formula & space group & system & experimental value & method & result \\
\hline
KNaNb2O6 & P4mm & (210) surface & - & DFT (r2SCAN) & surface energy 1.0 J/m2 \\
MnSi$_{2}$ & P4/mmm, tetragonal & (101) face & - & DFT (r2SCAN) & work function 4.3 eV \\
CdIr$_{5}$NiMgB$_{2}$ & Cmmm, orthorhombic & - & - & r2SCAN+U & volume 13 Å³/atom \\
Al$_{2}$Ru$_{2}$Ta & I4/mmm, tetragonal & (001) face, sites: 1 & - & RPA, on RPBE's structures & adsorption energy of H in the RPA -0.55 eV; adsorption energy of CO in the RPA -1.16 eV; adsorption energy of H less that of CO in the RPA 0.61 eV \\
TaTi$_{3}$Ba$_{2}$As$_{4}$O$_{2}$ & Cmmm, orthorhombic & - & - & DFT (PBEsol) & computed band gap 0.0 eV \\
rhombohedral USc₆C₆ & No. 148 & - & - & DFT (r2SCAN) & bulk modulus 132 GPa \\
Ag$_{3}$S$_{4}$O$_{16}$ & I$\bar{4}$2d, tetragonal & - & - & DFT (r2SCAN) & formation energy -0.9 eV/atom \\
RuMg$_{2}$Ca$_{3}$O$_{3}$ & P4/nmm, tetragonal & - & - & r2SCAN+rVV10 & bulk modulus 107 GPa \\
HfB$_{2}$O$_{5}$ & Pbcn, orthorhombic & - & - & DFT (r2SCAN) & shear modulus 42 GPa; Young's modulus 108 GPa \\
ZrSiTe & P4/nmm, tetragonal & - & - & DFT (PBEsol) & formation energy -0.9 eV/atom \\
AlInCd$_{4}$Mg$_{12}$Tl$_{2}$Se$_{18}$ & Pm, monoclinic & neutral V$_\text{Cd}$, Cd-rich growth conditions & - & DFT (r2SCAN) & formation energy 0.6 eV \\
Na$_{2}$Si$_{2}$O$_{5}$ & P2/c, monoclinic & - & Na2Si2O5 (amorphous): shear modulus = 22.9 GPa, Young's modulus = 60.3 GPa & DFT (r2SCAN) & shear modulus 26 GPa; Young's modulus 68 GPa \\